Calculated properties

Compound & Symmetry & System & Theory & Result \\
\hline
NiAsP7 & C2/m, monoclinic & temperature: 300 & r2SCAN+rVV10 & highest principal lattice thermal conductivity (LTC) at 300 K from an r2SCAN phonon BTE calculation 46.52 W/(m·K); lowest directional κ_L at 300 K (r2SCAN+vdW) 8.56 W/(m·K); κ_L,max/κ_L,min (r2SCAN+vdW, 300 K) 5.4; isotropic average of the lattice thermal conductivity tensor at 300 K without isotopic disorder (phonon Boltzmann equation, r2SCAN meta-GGA) 23.13 W/(m·K); mean phonon Γ/ω (r2SCAN+vdW, 300 K) 0.5 %; wave-like tunneling fraction of the lattice thermal conductivity at 300 K from the Boltzmann transport equation with r2SCAN 1 % \\
WMoN4 & P-6m2, hexagonal & temperature: 300 & r2SCAN meta-GGA & highest principal lattice thermal conductivity (LTC) at 300 K from an r2SCAN phonon BTE calculation 146.33 W/(m·K); isotropic average of the lattice thermal conductivity tensor at 300 K without isotopic disorder (phonon Boltzmann equation, r2SCAN meta-GGA) 170.09 W/(m·K); four-phonon scattering rate of heat-carrying phonons normalized to their total rate at 300 K (Boltzmann equation, r2SCAN functional) 1 %; thermal-conductivity-weighted median phonon mean free path at 300 K from r2SCAN BTE calculations 202.9 nm \\
Cs2RbSbO3 & P213, cubic & temperature: 300 & r2SCAN meta-GGA & highest principal lattice thermal conductivity (LTC) at 300 K from an r2SCAN phonon BTE calculation 0.68 W/(m·K); isotropic average of the lattice thermal conductivity tensor at 300 K without isotopic disorder (phonon Boltzmann equation, r2SCAN meta-GGA) 0.68 W/(m·K); four-phonon scattering rate of heat-carrying phonons normalized to their total rate at 300 K (Boltzmann equation, r2SCAN functional) 20 %; thermal-conductivity-weighted median phonon mean free path at 300 K from r2SCAN BTE calculations 15.8 nm \\
IrAsTe & Pmn21 & temperature: 300 & r2SCAN meta-GGA & highest principal lattice thermal conductivity (LTC) at 300 K from an r2SCAN phonon BTE calculation 34.59 W/(m·K); smallest principal value of the lattice thermal conductivity tensor at 300 K from the Boltzmann transport equation with r²SCAN 23.99 W/(m·K); ratio of largest to smallest principal lattice thermal conductivity at 300 K from the phonon Boltzmann equation at the r²SCAN level 1.44; isotropic average of the lattice thermal conductivity tensor at 300 K without isotopic disorder (phonon Boltzmann equation, r2SCAN meta-GGA) 28.92 W/(m·K); mean ratio of phonon line width to phonon frequency at 300 K (DFT-BTE, r2SCAN) 0.2 %; wave-like tunneling fraction of the lattice thermal conductivity at 300 K from the Boltzmann transport equation with r2SCAN 0.0 % \\
AlGeF7 & Imma, orthorhombic & temperature: 300 & r2SCAN meta-GGA & highest principal lattice thermal conductivity (LTC) at 300 K from an r2SCAN phonon BTE calculation 4.49 W/(m·K); smallest principal value of the lattice thermal conductivity tensor at 300 K calculated with the r²SCAN functional 1.62 W/(m·K); maximum-to-minimum directional phonon thermal conductivity ratio at 300 K from the r²SCAN functional 2.8; isotropic average of the lattice thermal conductivity tensor at 300 K without isotopic disorder (phonon Boltzmann equation, r2SCAN meta-GGA) 3.44 W/(m·K); mean relative phonon linewidth at 300 K (r2SCAN) 2.2 %; wave-like tunneling fraction of the lattice thermal conductivity at 300 K from the Boltzmann transport equation with r2SCAN 14 % \\
NaLuO2 & R-3m, rhombohedral & temperature: 300 & r2SCAN meta-GGA & highest principal lattice thermal conductivity (LTC) at 300 K from an r2SCAN phonon BTE calculation 13.82 W/(m·K); smallest principal value of the lattice thermal conductivity tensor at 300 K from the Boltzmann transport equation with r²SCAN 5.08 W/(m·K); ratio of largest to smallest principal lattice thermal conductivity at 300 K from the phonon Boltzmann equation at the r²SCAN level 2.72; isotropic average of the lattice thermal conductivity tensor at 300 K without isotopic disorder (phonon Boltzmann equation, r2SCAN meta-GGA) 10.91 W/(m·K); mean ratio of phonon line width to phonon frequency at 300 K (DFT-BTE, r2SCAN) 2.4 %; wave-like tunneling fraction of the lattice thermal conductivity at 300 K from the Boltzmann transport equation with r2SCAN 2 % \\
sodium cuprate(III) & Pnma, orthorhombic & temperature: 300 & r2SCAN meta-GGA & highest principal lattice thermal conductivity (LTC) at 300 K from an r2SCAN phonon BTE calculation 32.17 W/(m·K); smallest principal value of the lattice thermal conductivity tensor at 300 K calculated with the r²SCAN functional 3.49 W/(m·K); maximum-to-minimum directional phonon thermal conductivity ratio at 300 K from the r²SCAN functional 9.2; isotropic average of the lattice thermal conductivity tensor at 300 K without isotopic disorder (phonon Boltzmann equation, r2SCAN meta-GGA) 13.32 W/(m·K); mean relative phonon linewidth at 300 K (r2SCAN) 2.0 %; wave-like tunneling fraction of the lattice thermal conductivity at 300 K from the Boltzmann transport equation with r2SCAN 3 % \\
LaPaN2Se & Amm2, orthorhombic & temperature: 300 & r2SCAN meta-GGA & highest principal lattice thermal conductivity (LTC) at 300 K from an r2SCAN phonon BTE calculation 14.81 W/(m·K); smallest principal value of the lattice thermal conductivity tensor at 300 K from the Boltzmann transport equation with r²SCAN 4.01 W/(m·K); ratio of largest to smallest principal lattice thermal conductivity at 300 K from the phonon Boltzmann equation at the r²SCAN level 3.70; isotropic average of the lattice thermal conductivity tensor at 300 K without isotopic disorder (phonon Boltzmann equation, r2SCAN meta-GGA) 10.57 W/(m·K); mean ratio of phonon line width to phonon frequency at 300 K (DFT-BTE, r2SCAN) 1.1 %; wave-like tunneling fraction of the lattice thermal conductivity at 300 K from the Boltzmann transport equation with r2SCAN 1 % \\
FePS & P21/c, monoclinic & temperature: 300 & r2SCAN meta-GGA & highest principal lattice thermal conductivity (LTC) at 300 K from an r2SCAN phonon BTE calculation 56.67 W/(m·K); isotropic average of the lattice thermal conductivity tensor at 300 K without isotopic disorder (phonon Boltzmann equation, r2SCAN meta-GGA) 56.73 W/(m·K); four-phonon scattering rate of heat-carrying phonons normalized to their total rate at 300 K (Boltzmann equation, r2SCAN functional) 4 %; thermal-conductivity-weighted median phonon mean free path at 300 K from r2SCAN BTE calculations 69.5 nm \\
Sm2VO4(PO4) & Pc, monoclinic & temperature: 300 & r2SCAN meta-GGA & highest principal lattice thermal conductivity (LTC) at 300 K from an r2SCAN phonon BTE calculation 2.41 W/(m·K); isotropic average of the lattice thermal conductivity tensor at 300 K without isotopic disorder (phonon Boltzmann equation, r2SCAN meta-GGA) 2.18 W/(m·K); four-phonon scattering rate of heat-carrying phonons normalized to their total rate at 300 K (Boltzmann equation, r2SCAN functional) 8 %; thermal-conductivity-weighted median phonon mean free path at 300 K from r2SCAN BTE calculations 20.7 nm; r2SCAN-BTE κ_l ∥ a at 300 K 2.07 W/(m·K); κ_lat,b (300 K, BTE, r2SCAN) 2.04 W/(m·K) \\
Zn2GaTaN4 & I-4, tetragonal & temperature: 300 & r2SCAN meta-GGA & highest principal lattice thermal conductivity (LTC) at 300 K from an r2SCAN phonon BTE calculation 47.92 W/(m·K); isotropic average of the lattice thermal conductivity tensor at 300 K without isotopic disorder (phonon Boltzmann equation, r2SCAN meta-GGA) 50.04 W/(m·K); four-phonon scattering rate of heat-carrying phonons normalized to their total rate at 300 K (Boltzmann equation, r2SCAN functional) 5 %; thermal-conductivity-weighted median phonon mean free path at 300 K from r2SCAN BTE calculations 224.3 nm \\
Rb3CrN3 & C2/m, monoclinic & temperature: 300 & r2SCAN meta-GGA & highest principal lattice thermal conductivity (LTC) at 300 K from an r2SCAN phonon BTE calculation 1.38 W/(m·K); smallest principal value of the lattice thermal conductivity tensor at 300 K from the Boltzmann transport equation with r²SCAN 0.79 W/(m·K); ratio of largest to smallest principal lattice thermal conductivity at 300 K from the phonon Boltzmann equation at the r²SCAN level 1.74; isotropic average of the lattice thermal conductivity tensor at 300 K without isotopic disorder (phonon Boltzmann equation, r2SCAN meta-GGA) 1.08 W/(m·K); mean ratio of phonon line width to phonon frequency at 300 K (DFT-BTE, r2SCAN) 4.4 %; wave-like tunneling fraction of the lattice thermal conductivity at 300 K from the Boltzmann transport equation with r2SCAN 16 % \\
CaBiO2Br & Cmcm, orthorhombic & temperature: 300 & r2SCAN meta-GGA & highest principal lattice thermal conductivity (LTC) at 300 K from an r2SCAN phonon BTE calculation 4.57 W/(m·K); isotropic average of the lattice thermal conductivity tensor at 300 K without isotopic disorder (phonon Boltzmann equation, r2SCAN meta-GGA) 2.95 W/(m·K); four-phonon scattering rate of heat-carrying phonons normalized to their total rate at 300 K (Boltzmann equation, r2SCAN functional) 14 %; thermal-conductivity-weighted median phonon mean free path at 300 K from r2SCAN BTE calculations 7.1 nm \\
sodium tellurate(IV) & P21/c, monoclinic & - & r2SCAN meta-GGA & highest principal lattice thermal conductivity (LTC) at 300 K from an r2SCAN phonon BTE calculation 1.96 W/(m·K); thermal-conductivity-weighted median phonon mean free path at 300 K from r2SCAN BTE calculations 15.2 nm; isotropic average of the lattice thermal conductivity tensor at 300 K without isotopic disorder (phonon Boltzmann equation, r2SCAN meta-GGA) 1.86 W/(m·K); four-phonon scattering rate of heat-carrying phonons normalized to their total rate at 300 K (Boltzmann equation, r2SCAN functional) 12 % \\
PbAs2O6 & P-31m & temperature: 300 & r2SCAN meta-GGA & highest principal lattice thermal conductivity (LTC) at 300 K from an r2SCAN phonon BTE calculation 10.28 W/(m·K); smallest principal value of the lattice thermal conductivity tensor at 300 K calculated with the r²SCAN functional 3.39 W/(m·K); maximum-to-minimum directional phonon thermal conductivity ratio at 300 K from the r²SCAN functional 3.0; isotropic average of the lattice thermal conductivity tensor at 300 K without isotopic disorder (phonon Boltzmann equation, r2SCAN meta-GGA) 8.00 W/(m·K); mean relative phonon linewidth at 300 K (r2SCAN) 1.3 %; wave-like tunneling fraction of the lattice thermal conductivity at 300 K from the Boltzmann transport equation with r2SCAN 3 % \\
corundum-type dirhodium trioxide & - & temperature: 300 & r2SCAN meta-GGA & highest principal lattice thermal conductivity (LTC) at 300 K from an r2SCAN phonon BTE calculation 67.27 W/(m·K); isotropic average of the lattice thermal conductivity tensor at 300 K without isotopic disorder (phonon Boltzmann equation, r2SCAN meta-GGA) 66.28 W/(m·K); four-phonon scattering rate of heat-carrying phonons normalized to their total rate at 300 K (Boltzmann equation, r2SCAN functional) 2 %; thermal-conductivity-weighted median phonon mean free path at 300 K from r2SCAN BTE calculations 168.6 nm \\
TiNiSi & F-43m, cubic & temperature: 300 & r2SCAN meta-GGA & highest principal lattice thermal conductivity (LTC) at 300 K from an r2SCAN phonon BTE calculation 38.05 W/(m·K); smallest principal value of the lattice thermal conductivity tensor at 300 K from the Boltzmann transport equation with r²SCAN 38.05 W/(m·K); ratio of largest to smallest principal lattice thermal conductivity at 300 K from the phonon Boltzmann equation at the r²SCAN level 1.00; isotropic average of the lattice thermal conductivity tensor at 300 K without isotopic disorder (phonon Boltzmann equation, r2SCAN meta-GGA) 44.84 W/(m·K); mean ratio of phonon line width to phonon frequency at 300 K (DFT-BTE, r2SCAN) 0.3 %; wave-like tunneling fraction of the lattice thermal conductivity at 300 K from the Boltzmann transport equation with r2SCAN 0.0 % \\
CuAl4Sb3Te2 & I-4m2, tetragonal & temperature: 300 & r2SCAN meta-GGA & highest principal lattice thermal conductivity (LTC) at 300 K from an r2SCAN phonon BTE calculation 17.88 W/(m·K); smallest principal value of the lattice thermal conductivity tensor at 300 K from the Boltzmann transport equation with r²SCAN 9.62 W/(m·K); ratio of largest to smallest principal lattice thermal conductivity at 300 K from the phonon Boltzmann equation at the r²SCAN level 1.86; isotropic average of the lattice thermal conductivity tensor at 300 K without isotopic disorder (phonon Boltzmann equation, r2SCAN meta-GGA) 15.55 W/(m·K); mean ratio of phonon line width to phonon frequency at 300 K (DFT-BTE, r2SCAN) 0.7 %; thermal-conductivity-weighted median phonon mean free path at 300 K from r2SCAN BTE calculations 112.1 nm \\
CdRh2O4 & Fd-3m, cubic & - & r2SCAN meta-GGA & highest principal lattice thermal conductivity (LTC) at 300 K from an r2SCAN phonon BTE calculation 25.24 W/(m·K); thermal-conductivity-weighted median phonon mean free path at 300 K from r2SCAN BTE calculations 114.6 nm; isotropic average of the lattice thermal conductivity tensor at 300 K without isotopic disorder (phonon Boltzmann equation, r2SCAN meta-GGA) 25.55 W/(m·K); four-phonon scattering rate of heat-carrying phonons normalized to their total rate at 300 K (Boltzmann equation, r2SCAN functional) 4 % \\
KYO2 & R-3m & temperature: 300, grain: 20 & r2SCAN meta-GGA & highest principal lattice thermal conductivity (LTC) at 300 K from an r2SCAN phonon BTE calculation 10.96 W/(m·K); isotropic average of the lattice thermal conductivity tensor at 300 K without isotopic disorder (phonon Boltzmann equation, r2SCAN meta-GGA) 8.91 W/(m·K); four-phonon scattering rate of heat-carrying phonons normalized to their total rate at 300 K (Boltzmann equation, r2SCAN functional) 9 %; thermal-conductivity-weighted median phonon mean free path at 300 K from r2SCAN BTE calculations 18.8 nm \\
CuZn3GaS5 & C2221 & temperature: 300 & r2SCAN meta-GGA & highest principal lattice thermal conductivity (LTC) at 300 K from an r2SCAN phonon BTE calculation 16.25 W/(m·K); isotropic average of the lattice thermal conductivity tensor at 300 K without isotopic disorder (phonon Boltzmann equation, r2SCAN meta-GGA) 15.77 W/(m·K); four-phonon scattering rate of heat-carrying phonons normalized to their total rate at 300 K (Boltzmann equation, r2SCAN functional) 15 %; thermal-conductivity-weighted median phonon mean free path at 300 K from r2SCAN BTE calculations 317.2 nm \\
LaZnPO & P4/nmm, tetragonal & temperature: 300 & r2SCAN meta-GGA & highest principal lattice thermal conductivity (LTC) at 300 K from an r2SCAN phonon BTE calculation 9.84 W/(m·K); smallest principal value of the lattice thermal conductivity tensor at 300 K calculated with the r²SCAN functional 3.40 W/(m·K); maximum-to-minimum directional phonon thermal conductivity ratio at 300 K from the r²SCAN functional 2.9; isotropic average of the lattice thermal conductivity tensor at 300 K without isotopic disorder (phonon Boltzmann equation, r2SCAN meta-GGA) 7.80 W/(m·K); mean relative phonon linewidth at 300 K (r2SCAN) 2.0 %; wave-like tunneling fraction of the lattice thermal conductivity at 300 K from the Boltzmann transport equation with r2SCAN 2 % \\
calcium tantalum oxynitride & Pmc21, orthorhombic & - & r2SCAN meta-GGA & highest principal lattice thermal conductivity (LTC) at 300 K from an r2SCAN phonon BTE calculation 4.23 W/(m·K); thermal-conductivity-weighted median phonon mean free path at 300 K from r2SCAN BTE calculations 19.5 nm; isotropic average of the lattice thermal conductivity tensor at 300 K without isotopic disorder (phonon Boltzmann equation, r2SCAN meta-GGA) 3.92 W/(m·K); four-phonon scattering rate of heat-carrying phonons normalized to their total rate at 300 K (Boltzmann equation, r2SCAN functional) 7 % \\
Ce3Nd2O9 & I-4m2, tetragonal & - & r2SCAN meta-GGA & highest principal lattice thermal conductivity (LTC) at 300 K from an r2SCAN phonon BTE calculation 7.23 W/(m·K); thermal-conductivity-weighted median phonon mean free path at 300 K from r2SCAN BTE calculations 24.8 nm; isotropic average of the lattice thermal conductivity tensor at 300 K without isotopic disorder (phonon Boltzmann equation, r2SCAN meta-GGA) 6.10 W/(m·K); four-phonon scattering rate of heat-carrying phonons normalized to their total rate at 300 K (Boltzmann equation, r2SCAN functional) 5 % \\